Computed values

interstitial O near the interface of Al2SiO5 on GaN(0001), 1.3 Å into the amorphous Al2SiO5 from interface 2, the N face, (000-1), of GaN against Al2SiO5, bonded to 2 Al + 1 Si at charge +2, bonded to 3 Al at charge -2 by r²SCAN (remark: one site in one model; the defect moves or rebonds away from this site; its depth differs with its charge; the same calculation in HSE06 missed its lab check) => effective electron correlation energy, U_eff, of the defect in charge state 0 2.20 eV
interstitial H near the a-ZrO₂/a-Al₂O₃ interface, host a-Al₂O₃, depth from interface 2: 0.3 Å, bonded neighbors: 1 O at q = +1, 2 Zr at q = -1 by HISS (remark: one site in one model; the H stays a proton, with its electrons on the stack's own atoms; the same calculation in HSE06 missed its lab check) => effective electron correlation energy, U_eff, of the defect in charge state 0 -2.41 eV
S_O defect near the amorphous HfO₂/1L MoS₂ interface, within a-HfO₂, 1.4 Å beyond interface 2, first shell of 3 Hf by TASK (remark: one site in one model; a nearby site is lower; a lower state of another sort isn't counted; includes a wider rearrangement of the stack; not converged with the cell's size; an unsure charge correction; its depth differs with its charge; the same calculation in HSE06 missed its lab check) => effective electron correlation energy, U_eff, of the defect in charge state +4 1.89 eV
interstitial H near the HfO₂/In-terminated InAs(001) interface, 1.8 Å into the InAs from interface 1, the upper cation-terminated (001) face of InAs against HfO2, bonded to 1 O at charge +1, bonded to 1 In at charge -1 by HISS (remark: one site in one model; its depth differs with its charge; the same calculation in HSE06 missed its lab check) => effective electron correlation energy, U_eff, of the defect in charge state 0 -2.18 eV
substitutional Zn on an Si site near the amorphous SiO₂/amorphous InGaZnO₄ interface, within a-SiO₂, 1.0 Å beyond interface 1, first shell of 4 O by r²SCAN (remark: one site in one model; not converged with the cell's size; the same calculation in HSE06 missed its lab check) => effective electron correlation energy, U_eff, of the defect in charge state -1 0.32 eV
N vacancy near the interface of Si₃N₄ on the polar faces of GaN, Si₃N₄/GaN interface #2 (N-polar, (000-1)), 3.7 Å on the amorphous Si₃N₄ side, bonded to 3 Si by r²SCAN (remark: one site in one model; includes a wider rearrangement of the stack; the carrier is trapped on other atoms nearby; not converged with the cell's size; the same calculation in HSE06 missed its lab check) => effective electron correlation energy, U_eff, of the defect in charge state +1 0.35 eV, effective electron correlation energy, U_eff, of the defect in charge state 0 0.40 eV
V_O near the orthorhombic HfO₂(100)/amorphous Al₂O₃ interface, interface 2, 5.8 Å deep in orthorhombic HfO₂, Hf coordination 3 by TASK (remark: one site in one model; the same calculation in HSE06 missed its lab check) => effective electron correlation energy, U_eff, of the defect in charge state +1 0.52 eV, effective electron correlation energy, U_eff, of the defect in charge state 0 1.28 eV, effective electron correlation energy, U_eff, of the defect in charge state -1 -0.05 eV
interstitial H near the Al₂O₃/As-terminated GaAs(001) interface, 2.4 Å into the GaAs from interface 2, the lower As-terminated (001) face of GaAs against Al2O3, bonded to 1 As at charge +1, bonded to 1 Ga at charge -1 by HSE06 (remark: one site in one model; its depth differs with its charge; this method missed its lab check) => effective electron correlation energy, U_eff, of the defect in charge state 0 -2.12 eV